Calculated properties

Calculations on a neutral Ba vacancy in BaMg2As2O8 (R-3) (52-atom cell, from the pure elements) with MACE-MPA-0 (machine-learned potential) yield a formation energy E_f of 8.96 eV. Calculations on the (101̄1) Sc₄Ir₂Pt surface (#166) (slab thickness = 7.7 Å) with r2SCAN yield a theoretical band gap of 0.00 eV. With MS-B86bl, we obtain for the (11-20) surface of SrNi2Ge (R-3m) (8.2 Å film) (remark: doubtful: it includes the strain energy of another functional's geometry) a surface energy γ of 1.16 J m-2. With LDA, we obtain for the (1 1 0) Ni₃Cu surface (#123) (slab thickness = 8.7 Å) (remark: doubtful: it includes the strain energy of another functional's geometry) a surface energy γ of 2.67 J m-2.